{"compound": "InSr2O3Cl", "space_group": "P-42_1m", "method": "r2SCAN+rVV10", "E_b (hydrogenic donor) [meV]": 42.13, "effective Bohr radius of a hydrogenic donor [Å]": 12.3, "ε_static (point-charge screening)": 14.1}
{"compound": "CdCaGe2N4", "space_group": "I-4", "method": "r²SCAN", "E_b (hydrogenic donor) [meV]": 19.5, "effective Bohr radius of a hydrogenic donor [Å]": 30.1, "ε_static (point-charge screening)": 12.3}
{"compound": "YInSe3", "space_group": "Cmc21", "method": "r2SCAN+rVV10", "E_b (hydrogenic donor) [meV]": 75.4, "effective Bohr radius of a hydrogenic donor [Å]": 8.7, "ε_static (point-charge screening)": 10.9}
{"compound": "PbO (lead oxide)", "space_group": "Aem2", "method": "r2SCAN+rVV10", "E_b (hydrogenic donor) [meV]": 5.0, "effective Bohr radius of a hydrogenic donor [Å]": 34.4, "ε_static (point-charge screening)": 45.1}